Simulation summary

Task: estimate the transition-state theory on r2SCAN+rVV10 result for the reaction C2H6ClOSi* + H* → C2H7ClOSi at a full inhibitor layer of dichlorodimethylsilane (bound by SiMe2Cl2 + H* → SiC2H6Cl* + HCl; 2.8 per nm²) on amorphous SiO2 with 4.1 OH per nm² (1.45 nm² cell) (remark: this method missed its lab check on layers' densities and losses; one patch of a glass that a learned potential made; the slab has a lower form).
Answer: Arrhenius Ea of the forward reaction at 250 °C 1.88 eV, decadic logarithm of the prefactor k0 (in s⁻¹) for the forward step at 250 °C 12.5, log10 k_fwd (k_fwd in s⁻¹) at 250 °C -5.6, log10 of the rate constant of the reverse reaction in s⁻¹ at 250 °C 11.5, Arrhenius activation energy for desorption of the gaseous product at 250 °C 0.52 eV and log10 of the attempt frequency for desorption of the volatile product in s⁻¹ at 250 °C 17.5

Task: estimate the transition-state theory on rev-vdW-DF2//r2SCAN+rVV10 result for the reaction C4H12NOSi* + H* → C4H13NOSi at a full inhibitor layer of bis(dimethylamino)dimethylsilane (bound by SiMe2(NMe2)2 + H* → SiC4H12N* + C2H7N; 2.3 per nm²) on hydroxylated m-ZrO2(-111) with 4.5 bridging OH/nm² (1.33 nm² supercell) (remark: r2SCAN+rVV10 missed its lab check on layers' densities and losses).
Answer: Arrhenius Ea of the forward reaction at 250 °C 0.57 eV, log10 k_fwd (k_fwd in s⁻¹) at 250 °C 7.3, log10 of the rate constant of the reverse reaction in s⁻¹ at 250 °C 13.0, Arrhenius activation energy for desorption of the gaseous product at 250 °C 1.42 eV and lg(k_des/s⁻¹) for gaseous product desorption, T = 250 °C 6.6

Task: estimate the transition-state theory on r2SCAN+rVV10 result for the reaction C4H11O3Si* + H* → C4H10 + H2O3Si* at a full inhibitor layer of butyltrihydroxysilane (bound by Si(nBu)(OH)3 + NH2* → SiC4H11O3* + NH3; 3.4 per nm²) on a-Si3N4 surface bearing 4.3 NH2 groups and 4.3 NH groups per nm² (1.16 nm² supercell) (remark: this method missed its lab check on layers' densities and losses; its edge-sharing tetrahedra may be unusually reactive; one patch of a glass that a learned potential made; the slab has a lower form).
Answer: Arrhenius Ea of the forward reaction at 250 °C 2.93 eV, decadic logarithm of the prefactor k0 (in s⁻¹) for the forward step at 250 °C 12.3, log10 k_fwd (k_fwd in s⁻¹) at 250 °C -15.9 and log10 of the rate constant of the reverse reaction in s⁻¹ at 250 °C -19.7

Task: estimate the transition-state theory on r2SCAN+rVV10 result for the reaction C2H5S* → C2H5* + S* at a full inhibitor layer of diethyl sulfide (bound by Et2S → C2H5S* + C2H5*; 2.7 per nm²) on clean W(110) (1.48 nm² supercell) (remark: this method missed its lab check on layers' densities and losses).
Answer: Arrhenius Ea of the forward reaction at 250 °C 0.20 eV, decadic logarithm of the prefactor k0 (in s⁻¹) for the forward step at 250 °C 13.2, log10 k_fwd (k_fwd in s⁻¹) at 250 °C 11.3 and log10 of the forward rate per site in s⁻¹ at 250 °C, ignoring the reverse reaction 11.3

Q: What does transition-state theory on HSE06-D3(BJ)//r2SCAN+rVV10 give for the reaction C4H9S* → C4H8 + SH* at a full inhibitor layer of butanethiol (bound by BuSH + OH* → C4H9S* + H2O; 4.1 per nm²) on OH-terminated a-MoO3 (4.1 OH/nm²) as a model for molybdenum native oxide (1.46 nm² supercell) (remark: r2SCAN+rVV10 missed its lab check on layers' densities and losses; its electronic state is in doubt; may be too low, as electrons probably enter the slab's coarsely sampled conduction band; one patch of a glass that a learned potential made)?
A: The Arrhenius Ea of the forward reaction at 250 °C is 2.02 eV, the log10 k_fwd (k_fwd in s⁻¹) at 250 °C is -5.8, the log10 of the rate constant of the reverse reaction in s⁻¹ at 250 °C is 1.4, the Arrhenius activation energy for desorption of the gaseous product at 250 °C is 0.57 eV and the lg(k_des/s⁻¹) for gaseous product desorption, T = 250 °C is 10.7.

Task: estimate the transition-state theory on optB88-vdW//r2SCAN+rVV10 result for the reaction CH3S* → CH3* + S* at a full inhibitor layer of methanethiol (bound by MeSH → CH3S* + ½ H2; 6.2 per nm²) on bare (100) face of TiN (1.78 nm² supercell) (remark: r2SCAN+rVV10 missed its lab check on layers' densities and losses).
Answer: Arrhenius Ea of the forward reaction at 250 °C 1.69 eV, log10 k_fwd (k_fwd in s⁻¹) at 250 °C -3.8 and log10 of the forward rate per site in s⁻¹ at 250 °C, ignoring the reverse reaction -3.8

Task: estimate the transition-state theory on r2SCAN+rVV10 result for the reaction C4H10N* + H* → BuNH2 at a full inhibitor layer of butylamine (bound by BuNH2 + OH* → C4H10N* + H2O; 4.2 per nm²) on amorphous HfO2 with 6.7 OH per nm² (1.19 nm² cell) (remark: this method missed its lab check on layers' densities and losses; one patch of a glass that a learned potential made).
Answer: Arrhenius Ea of the forward reaction at 250 °C 0.62 eV, decadic logarithm of the prefactor k0 (in s⁻¹) for the forward step at 250 °C 12.6, log10 k_fwd (k_fwd in s⁻¹) at 250 °C 6.6, log10 of the rate constant of the reverse reaction in s⁻¹ at 250 °C 8.8, Arrhenius activation energy for desorption of the gaseous product at 250 °C 0.80 eV and log10 of the attempt frequency for desorption of the volatile product in s⁻¹ at 250 °C 18.0

Task: estimate the transition-state theory on r2SCAN+rVV10 result for the reaction C4H9S* → C4H9* + S* at a full inhibitor layer of butanethiol (bound by BuSH → C4H9S* + ½ H2; 5.7 per nm²) on clean Ru(0001) (1.57 nm² supercell) (remark: this method missed its lab check on layers' densities and losses).
Answer: Arrhenius Ea of the forward reaction at 250 °C 0.70 eV, decadic logarithm of the prefactor k0 (in s⁻¹) for the forward step at 250 °C 13.1, log10 k_fwd (k_fwd in s⁻¹) at 250 °C 6.3 and log10 of the forward rate per site in s⁻¹ at 250 °C, ignoring the reverse reaction 6.3

Q: What does transition-state theory on optB88-vdW//r2SCAN+rVV10 give for the reaction C5HF6O2* + H* → Hhfac at a full inhibitor layer of hexafluoroacetylacetone (enol) (bound by Hhfac + OH* → C5HO2F6* + H2O; 2.7 per nm²) on amorphous Al2O3 with 7.2 OH per nm² (1.11 nm² cell) (remark: r2SCAN+rVV10 missed its lab check on layers' densities and losses; one patch of a glass that a learned potential made; the slab has a lower form)?
A: The Arrhenius Ea of the forward reaction at 250 °C is 1.00 eV, the log10 k_fwd (k_fwd in s⁻¹) at 250 °C is 3.7, the log10 of the rate constant of the reverse reaction in s⁻¹ at 250 °C is 12.4, the Arrhenius activation energy for desorption of the gaseous product at 250 °C is 0.93 eV and the lg(k_des/s⁻¹) for gaseous product desorption, T = 250 °C is 9.1.

Q: What does transition-state theory on r2SCAN+rVV10 give for the reaction C4H9S* → C4H8 + SH* at a full inhibitor layer of butanethiol (bound by BuSH → C4H9S* + ½ H2; 5.9 per nm²) on clean Mo(110) (1.54 nm² supercell) (remark: this method missed its lab check on layers' densities and losses; a higher saddle may lie on the way; with estimated vibrations)?
A: The Arrhenius Ea of the forward reaction at 250 °C is 1.67 eV, the decadic logarithm of the prefactor k0 (in s⁻¹) for the forward step at 250 °C is 13.2, the log10 k_fwd (k_fwd in s⁻¹) at 250 °C is -2.9 and the log10 of the rate constant of the reverse reaction in s⁻¹ at 250 °C is 7.7.

Task: estimate the transition-state theory on rev-vdW-DF2//r2SCAN+rVV10 result for the reaction 2 C6H5S* → (C6H5S)2 at a full inhibitor layer of benzenethiol (bound by PhSH → C6H5S* + ½ H2; 5.4 per nm²) on clean Cu(111) (1.48 nm² supercell) (remark: r2SCAN+rVV10 missed its lab check on layers' densities and losses; from a constrained structure, not a true saddle; with estimated vibrations).
Answer: Arrhenius Ea of the forward reaction at 250 °C 1.64 eV and log10 k_fwd (k_fwd in s⁻¹) at 250 °C -2.4

Q: What does transition-state theory on rev-vdW-DF2//r2SCAN+rVV10 give for the reaction C3H9OSi* + H* → C3H10OSi at a full inhibitor layer of (dimethylamino)trimethylsilane (bound by SiMe3(NMe2) + H* → SiC3H9* + C2H7N; 3.9 per nm²) on amorphous Ta2O5 with 4.7 OH/nm² (1.27 nm² supercell) (remark: r2SCAN+rVV10 missed its lab check on layers' densities and losses; one patch of a glass that a learned potential made; the slab has a lower form)?
A: The Arrhenius Ea of the forward reaction at 250 °C is 0.98 eV, the log10 k_fwd (k_fwd in s⁻¹) at 250 °C is 3.3 and the log10 of the rate constant of the reverse reaction in s⁻¹ at 250 °C is 7.7.